Simulation summary

Calculations on KO2Rh (space group R-3m) with r2SCAN meta-GGA yield a conduction-band density-of-states effective mass of 4.4 m₀, a N_C (300 K) of 2.3e+20 cm^-3, a ΔE to next CB of 0.80 eV, a m_h of 8.0 m₀, a m_h* (DOS) of 22 m₀ and an effective valence band density of states (300 K) of 2.6e+21 cm^-3.
Calculations on C2Fe2Li5O14P2 (space group P1) with r2SCAN+U yield a conduction-band density-of-states effective mass of 25 m₀, a N_C (300 K) of 3.2e+21 cm^-3, a separation between the lowest conduction band and the next one of the same spin of 0.02 eV, a m_h of 18 m₀, a m_h* (DOS) of 11 m₀ and an effective valence band density of states (300 K) of 9.6e+20 cm^-3.
With r2SCAN meta-GGA, we obtain for B2O6PdSn (space group P-1) a conduction-band density-of-states effective mass of 4.2 m₀, a N_C (300 K) of 2.2e+20 cm^-3, a ΔE to next CB of 2.30 eV, a m_h of 9.7 m₀, a m_h* (DOS) of 14 m₀ and an effective valence band density of states (300 K) of 1.3e+21 cm^-3.
Calculations on GeTe2 (space group Fdd2) with r2SCAN+rVV10 yield a conduction-band density-of-states effective mass of 1.5 m₀, a N_C (300 K) of 4.4e+19 cm^-3, a ΔE to next CB of 0.40 eV, a m_h of 2.6 m₀, a m_h* (DOS) of 3.9 m₀ and an effective valence band density of states (300 K) of 1.9e+20 cm^-3.
Calculations on Ac2O2(O2) (space group C2/m) with r2SCAN meta-GGA yield a conduction-band density-of-states effective mass of 1.5 m₀, a N_C (300 K) of 4.8e+19 cm^-3, a ΔE to next CB of 1.09 eV, a m_h of 2.9 m₀, a m_h* (DOS) of 5.2 m₀ and an effective valence band density of states (300 K) of 3e+20 cm^-3.
Calculations on CdF9Ni2Tl3 (space group P-3m1) with r2SCAN+U yield a conduction-band density-of-states effective mass of 1.5 m₀, a N_C (300 K) of 4.8e+19 cm^-3, a separation between the lowest conduction band and the next one of the same spin of 0.68 eV, a m_h of 3.0 m₀, a m_h* (DOS) of 7.0 m₀ and an effective valence band density of states (300 K) of 4.7e+20 cm^-3.
With r2SCAN meta-GGA, we obtain for Li4O6PdZr (space group C2) a conduction-band density-of-states effective mass of 4.9 m₀, a N_C (300 K) of 2.7e+20 cm^-3, a ΔE to next CB of 0.17 eV, a m_h of 4.0 m₀, a m_h* (DOS) of 7.1 m₀ and an effective valence band density of states (300 K) of 4.7e+20 cm^-3.
Calculations on calcite-type CO3Zn with r2SCAN meta-GGA yield a conduction-band density-of-states effective mass of 1.2 m₀, a N_C (300 K) of 3.1e+19 cm^-3, a ΔE to next CB of 0.18 eV, a m_h of 1.8 m₀, a m_h* (DOS) of 5.6 m₀ and an effective valence band density of states (300 K) of 3.3e+20 cm^-3.